Calculated properties

formula  space group  case  theory  remark  result
Si3N4(0001) (β phase, NH2: 6.0 nm⁻², NH: 6.0 nm⁻²)  -  surface N atom (bonded to 2 H and Si, and to Si of the adsorbate; level with the adsorbate-free surface's top heavy atom) beside intact adsorbed SiH2I2, at a coverage of 0.67/nm²  HSE06 ΔSCF on r2SCAN+rVV10 geometries  its lab check passed, but had no case like this  nitrogen 1s ionisation energy referred to the adsorbate-free surface's vacuum level after calibration against a single measured line 403.21 eV; N 1s CLS relative to the substrate component 2.78 eV
the reaction HCOOH* → COOH* + H* on Mo(110) precovered with 6.2 O per nm²  -  1.12 nm² cell  RPBE//rev-vdW-DF2  the barrier may be too high, as the path starts above the reactants' lowest state; the layer rearranges into a higher form than its reference, and a lower one may exist; any barrier to entering the layer is left out  E_a,app (from the gas-phase reactant) 0.17 eV
zinc-blende SiGe  F-43m  N on Si's site, an ordered alloy, charge +1, atom: Si with 4 Ge at 2.39 to 2.45 Å, 3.8 Å from the defect  HSE06 ΔSCF on r2SCAN geometries  such values missed their lab check; one k-point can split like atoms by about 0.3 eV; the frozen core may make Si's shifts 10 to 20% too large  Si 2p core-level shift relative to the perfect crystal 0.28 eV
gas-phase negative ion formation via e⁻ + WF4(NH2) → WF3(NH2)⁻ + F  -  -  r2SCAN-D4//ωB97X-D3(BJ)  not checked against measurements  thermodynamic threshold energy at 0 K 4.29 eV
amorphous In-Ga-Zn oxide (In:Ga:Zn = 3:1:1)  -  O atom (bonded to 1 In and 3 Zn at 1.91 to 2.28 Å), defect-free, quenched sample 1  HSE06 on r2SCAN geometries  such values missed their lab check; a learned potential made the glass; the sign means little, as η is near 1  nuclear quadrupole coupling constant C_Q of ¹⁷O 2.95 MHz
a-InGaZnO (In:Ga:Zn = 1:2:1)  -  O atom (bonded to 1 In and 2 Zn; 2.78 Å from the defect) at an O vacancy holding one H (charge +1; as H on metal; the missing O was bonded to 1 Ga and 3 Zn; nearest metals Zn at 1.7 Å, Zn at 1.9 Å, Zn at 2.1 Å, Ga at 2.7 Å and In at 3.5 Å)  LAK on r2SCAN geometries  such values missed their lab check; a learned potential made the glass  nuclear quadrupole coupling constant C_Q of ¹⁷O 4.55 MHz
unsupported (201) nanosheet comprising 7 cationic layers of antipolar Pbca-Hf0.5Zr0.5O2  -  indexed with a = 10.0 Å, b = 5.2 Å, c = 5.1 Å, alternating Hf/Zr layers, no adsorbates  one-shot HSE06 on r2SCAN+rVV10 orbitals and geometries  not checked against measurements; the k-mesh can miss a band edge  surface ionization potential on the side where the vacuum level lies higher 6.82 eV; IE (lower-E_vac face) 6.78 eV; electron affinity of the surface with the higher vacuum level 1.49 eV; EA (lower-vacuum-level face) 1.45 eV; computed electronic band gap (counting any surface states) 5.33 eV
Pbca-phase ZrO2:Si (Si on 3.12% of cation sites) containing uncompensated vacancies on 1.56% of O sites  -  zero pressure, one Zr31SiO63 SQS  LDA  not checked against measurements  shortest edge length of the pseudo-cubic unit cell 4.980 Å; middle pseudocubic lattice parameter 5.041 Å; long-axis lattice parameter of the pseudocubic cell 5.212 Å
beta-Ga2O3  C2/m  Ca on Ga's site, octahedral Ga site, charge -1, no free-carrier scattering, 1e20 defects/cm³, averaged over directions  PBEsol (partly with r2SCAN force constants) + T-matrix and Boltzmann transport  the same calculation in r2SCAN missed its lab check on dopants that give free carriers; the defect's scattering is probably a little low  lattice thermal conductivity at room temperature with a boundary scattering length of 20 nm 5.34 W m⁻¹ K⁻¹; lattice thermal conductivity at room temperature with a boundary scattering length of 100 nm 8.46 W m⁻¹ K⁻¹; lattice thermal conductivity at room temperature with a boundary scattering length of 1000 nm 12.6 W m⁻¹ K⁻¹
bare (0001)-oriented cobalt surface  -  C atom (in CH3O2S; bonded to 3 H and S) of reacted MeSO3H (split into CH3O2S (on Co) and OH (on Co)), at a coverage of 1.19/nm²  PBEsol ΔSCF on r2SCAN+rVV10 geometries  not checked against measurements; other products may be lower  core-level C 1s binding-energy shift (relative to C bonded to 3 H and S in gaseous MeSO3H, after adding the adsorbate-free surface's work function) -1.86 eV
SiH2I2 on the Co/Si-terminated (110) surface of CoSi2  -  -  RPBE//rev-vdW-DF2  the same calculation in rev-vdW-DF2 missed its lab check  E_ads (negative if bound) 0.03 eV; energy of formation from HI(g), SiH4(g) and H2(g) -1.20 eV
gaseous Hf(CH3O)(MeCp)2(CH3)  -  partial pressure 10 Pa in 100 Pa of N2  unimolecular rate theory on ωB97M(2)//PBE0-D3(BJ)  the same calculation in ωB97M-V missed its lab check on main-group rates  log10 of the summed rate of all one-step unimolecular decomposition pathways in s⁻¹ at 100 °C -10.2; log10 of the summed rate of all one-step unimolecular decomposition pathways in s⁻¹ at 200 °C -5.5; log10 of the summed rate of all one-step unimolecular decomposition pathways in s⁻¹ at 300 °C -2.4; log10 of the summed rate of all one-step unimolecular decomposition pathways in s⁻¹ at 400 °C -0.2; decomposition temperature at a total one-step unimolecular rate of 0.01 s⁻¹ 315 °C
Y on the Hf sublattice at the 180° domain boundary on (010) in polar orthorhombic HfO2 (Pca2_1, No. 29)  -  with the tetragonal pattern reversed and the polar layers in register, which is locally Pbca, charge -1, defect at (0, 0, 0) of the non-polar parent's cell, one defect per 53 Å² of wall, wall moving with oxygen staying in its cation tetrahedron  r2SCAN on r2SCAN+rVV10 geometries  not checked against measurements  barrier to domain-wall motion in the defect-free reference, same wall area 2.063 eV
5-layer stack of BN in Ab Ca Ac Ca Ab stacking  -  bottom-up stacking notation, uppercase anions  rev-vdW-DF2  not checked against measurements  VB edge position relative to E_vac on the upper side -5.908 eV; CBM energy referenced to the top-surface vacuum level -1.652 eV
amorphous indium zinc oxide with an atomic In:Zn ratio of 1:2  -  In atom (neighbours O at 2.12, 2.17, 2.18, 2.19 and 2.20 Å; nearest metal Zn at 2.87 Å; 2.19 Å from the defect) at an O vacancy (charge +1; the missing O was bonded to 3 In and 2 Zn; nearest metals Zn at 1.8 Å, In at 2.2 Å, In at 2.4 Å, Zn at 2.5 Å and In at 2.7 Å)  HSE06 on r2SCAN geometries  not checked against measurements; a learned potential made the glass; it may ionize in a larger cell; this method's Ga and In couplings were 30 to 70% too small in two measured radicals; the isotropic part lacks core polarization; this form is never the stable one in HSE06  isotropic part of the ¹¹⁵In hyperfine tensor 1156 MHz; principal value of A(¹¹⁵In) with the smallest magnitude 1108 MHz; intermediate-magnitude principal value of the ¹¹⁵In hyperfine tensor 1110 MHz; largest-magnitude eigenvalue of the In-115 hyperfine matrix 1250 MHz
electron-impact dissociative attachment of RuO2Br gas forming RuOBr and O⁻  -  -  r2SCAN-D4//ωB97X-D3(BJ)  not checked against measurements; a ground state's spin is unsure  thermodynamic threshold energy at 0 K 3.86 eV
O vacancy holding one H in amorphous In-Zn oxide (In:Zn = 1:3)  -  mean value over the sites  HSE06 (relaxed in HSE06)  a learned potential made the glass; not checked against measurements; only 10 of 21 sites gave a value; in r2SCAN it would probably ionise first at some sites  lowest barrier for a single H hop between metal atoms, charge state +1 1.39 eV
H added to a threefold-coordinated C atom (bonded to three Si) near the interface of SiO2 with the polar surfaces of 4H-SiC (model 2)  -  0.9 Å from the SiO2/4H-SiC(000-1) C-face interface (interface 2), on the 4H-SiC side  HSE06  one site in one model; a lower structure may be missing; this method missed its lab check  ΔE_r for passivation at E_F = (E_c + E_v)/2 of 4H-SiC (atoms exchanged with H2 molecules, negative = exothermic) -2.16 eV
alpha-quartz SiO2  P3_221  Au interstitial, growth conditions chosen to minimise the dopant's formation energy, Au chemical potential 0 eV referenced to the element  r2SCAN with HSE06 band edges  a lower state may be missing; not checked against measurements  defect formation energy at the valence band maximum (q = +1) 0.21 eV; defect formation energy at the valence band maximum (q = 0) 5.22 eV; defect formation energy at the valence band maximum (q = -1) 10.12 eV; formation energy with the Fermi level at midgap 4.11 eV
reaction Si3H8* + I* → SiH3SiH2SiH2* + HI* on Si-terminated ZrSi2(021) (axes c < a < b)  -  -  RPBE//rev-vdW-DF2  not checked against measurements; a pose with a barely broken bond is lower  reaction energy for separately adsorbed reactants and products 0.51 eV
amorphous HfO2 with 6.7 OH per nm²  -  reaction O-[C6H11]* + Ru(EtCp)2 → O-Ru(EtCp)* + [C6H11]EtCp (Ru(EtCp)2 = bis(ethylcyclopentadienyl)ruthenium) at a full inhibitor layer of 3-hexyne (bound by hexyne + H* → C6H11*; 2.5 per nm²), 1.19 nm² cell, gas at 10 Pa  transition-state theory on rev-vdW-DF2//r2SCAN+rVV10  not checked against measurements; an unconfirmed saddle; one patch of a glass that a learned potential made; the separated products may be too high; with estimated vibrations  log₁₀ of the net reaction rate per surface site (s⁻¹) at 150 °C, side reactions ignored -38.1; log₁₀ of the net reaction rate per surface site (s⁻¹) at 250 °C, side reactions ignored -31.2; log₁₀ of the net reaction rate per surface site (s⁻¹) at 350 °C, side reactions ignored -26.5
[Zr(O2)(H2O)6]2+ (solvent: water)  -  distorted dodecahedral, singlet, ligand bound by 2 O; ligand, in any protonation state: peroxide  ωB97M-V/SMD//B3LYP-D4 with no outer waters  -  Zr partial atomic charge (IAO) 1.76 e; IAO charge on the O2 ligand -0.99 e; mean IAO partial charge on the H₂O ligands 0.21 e; IAO charge on the most positive H 0.446 e
gas-phase dissociation AsH2(NEtMe)⁻ → AsH2 + NEtMe⁻  -  -  ωB97M-V//ωB97X-D3(BJ)  not checked against measurements; the ion is at best metastable  0 K dissociation energy 0.95 eV
gaseous Pd(PMe3)  -  name: (trimethylphosphine)palladium  ωB97M-V//ωB97X-D3(BJ)  -  E(cation//cation) − E(cation//neutral) -0.19 eV